First-principles data

When SrCa2SSe2 (Immm) is calculated with vdW-DF3-opt1 (remark: without LO-TO splitting), the highest Γ-point phonon frequency is 228 1/cm.
When tetragonal In₄CuAu (P4/mmm) is calculated with r2SCAN (remark: without LO-TO splitting), the highest Γ-point phonon frequency is 163 1/cm.
When RaPdF6 (R-3m) is calculated with PBEsol (remark: without LO-TO splitting), the highest Γ-point phonon frequency is 570 1/cm.
We ran MACE-MPA-0 (machine-learned potential) on Gd3As2Bi (P-3m1) (remark: without LO-TO splitting) and found that its highest Γ-point phonon frequency is 172 1/cm.